tetragonal CsLu₂CAs (P4mm, No. 99) by PET-OMat-S (machine-learned potential) → K_0 29 GPa
B2 NiTi by PBE → K_0 162 GPa [measured: bulk modulus 140 GPa (B2)]
MgCd2Zn3O6 (P3m1) by MACE-MPA-0 (machine-learned potential) → K_0 106 GPa
tetragonal NaBiTi₂O₆ (P4mm, No. 99) by SevenNet-l3i5+D3(BJ) (machine-learned potential) → K_0 74 GPa